PET-MAD-S 1.6 (machine-learned potential) run on Ti2V2C3 in C2/m, biaxially strained by -0.75% in the (001) plane finished: energy relative to the unstrained cell = 1.399 meV/atom, mean in-plane stress, positive in tension = -2.939 GPa
r2SCAN-L run on ordered Si0.5Ge0.25Sn0.25 in P2/m, +1.5% (010) biaxial strain, out-of-plane dimension fixed finished: energy relative to the unstrained cell = 4.859 meV/atom, mean in-plane stress, positive in tension = 2.309 GPa
PET-MAD-S 1.6 (machine-learned potential) run on InGaZnO4 in R3m, biaxially strained by +1% in the (10-10) plane finished: energy relative to the unstrained cell = 1.850 meV/atom, mean in-plane stress, positive in tension = 2.506 GPa
DFT (r2SCAN) run on AcCd2BiO6 in R3, -3.6% (0001) biaxial strain, out-of-plane dimension fixed finished: energy relative to the unstrained cell = 43.99 meV/atom, mean in-plane stress, positive in tension = -13.38 GPa